DFT results

lead tin selenide PbSnSe$_{2}$ [#129] by r²SCAN+rVV10 → atomic volume 27.8 Å³ per atom
Mg$_{2}$OS [#122] by hybrid DFT (HSE06) → highest phonon frequency at q = 0 for the cell used in the calculation 495.6 cm^-1
VPt$_{3}$ intermetallic [#221], -1% uniaxial strain along [111] by hybrid DFT (HSE06) → D(E) averaged from about 0.2 eV below to about 0.2 eV above E$_{F}$ 0.462 states/eV per atom, spin polarization P close to the Fermi level 50.27 %, largest atomic spin magnetic moment 1.929 Bohr magnetons, E$_{strained}$ − E$_{unstrained}$ 1.423 meV atom⁻¹, uniaxial stress σ (positive in tension) -3.365 GPa [measured: unstrained VPt3 (phase not stated): ordered moment 1 μB (for V, 1.7 K, atomically ordered)]
lanthanum nickel silicide LaNi$_{2}$Si$_{2}$ [#139] by optB86b-vdW → calculated energy band gap 0.00 eV